First-principles data

Crystal	Symmetry	Case	Functional	Remark	Result
CuS2	R-3m	neutral Cu-on-S antisite, 24-atom cell	GGA-PBEsol	-	density of electronic states g(E) within roughly 0.4 eV on either side of the Fermi level 0.389 states/eV per atom
GaHf2N(11-20) slab	R3m, rhombohedral	thickness t = 9.5 Å	HSE06	doubtful: it includes the strain energy of another functional's geometry	specific surface energy 2.03 J/m^2
GeSi4Sn	I-4m2, tetragonal	Sb-on-Sn substitution (Sb_Sn), site fraction 1/5	r²SCAN	doubtful	ΔE_sub 0.60 eV
Cs2H6Si	Fm-3m, cubic	-	PET-MAD-S 1.6 (machine-learned potential)	-	C11 16.71 GPa; C12 15.00 GPa; C44 -5.98 GPa
TaNbC2	R3m	neutral Nb vacancy, 28-atom cell, from the pure elements	r²SCAN	-	energy of formation 6.12 eV
Rh3V(0001) slab	P6_3/mmc, hexagonal	thickness t = 6.4 Å	r²SCAN	-	density of electronic states g(E) within roughly 0.2 eV on either side of the Fermi level 1.164 states/eV per atom
Br5Na3Tl2	C2/m, monoclinic	neutral Na vacancy (V_Na) (5-fold site), supercell of 30 atoms	r²SCAN	-	calculated widest band gap in the vicinity of the Fermi level 3.916 eV; calculated energy gap between occupied and unoccupied states 0.000 eV
aluminum antimonide	-	Br-on-Sb substitution (Br_Sb), site fraction 1/16	mBEEF	-	cell spin magnetic moment 0.000 Bohr magnetons; largest single-site spin moment (m_max) 0.000 Bohr magnetons